Computed values

ZnSi (space group Pnma) by vdW-DF-cx => ΔH$_f$ 0.2 eV atom⁻¹
MoSe3 (space group P21/c) by DFT (r2SCAN) => frequency of the lowest Γ-point optical mode (negative values denote imaginary frequencies) 31.30 1/cm
dehydroxylated pyrophyllite (Al$_2$Si$_4$O$_{11}$), -0.75% [010] uniaxial strain by rVV10 => frequency of the lowest Γ-point optical mode (negative values denote imaginary frequencies) 63.46 1/cm
tetragonal Nb$_5$Ta$_2$Ti (space group I4/mmm), using the TiTa$_2$W$_5$ cell parameters by HISS+SOC => calculated band gap 0.0 eV
orthorhombic perovskite lanthanum yttrium oxide, at 3 gigapascals by DFT (PBEsol) (remark: without LO-TO splitting) => ω$_{max}$(Γ) 618 1/cm
cubic SnC$_2$N$_4$ (space group Pn$\bar{3}$m) by HSE06+BSE => electron–hole binding energy of the lowest direct excitonic state 1.702 eV, E$_{opt}$ (first bright exciton) 4.037 eV, refractive index at 589 nm including excitonic effects 1.611
tetragonal Al$_6$GaP$_7$ (space group I$\bar{4}$m2) by r2SCAN+rVV10 (remark: doubtful) => electron band mass 0.34 mₑ
rhombohedral ThLiNSe (space group R$\bar{3}$m), strained +4.5% in shear between [11$\bar{2}$0] and [1$\bar{1}$00] by hybrid DFT (HSE06) => average distance from each atom to its closest neighbor 2.410 Å, shortest center-to-vertex distance in the Se coordination polyhedron 2.480 Å, maximum first-shell bond length around selenium 2.611 Å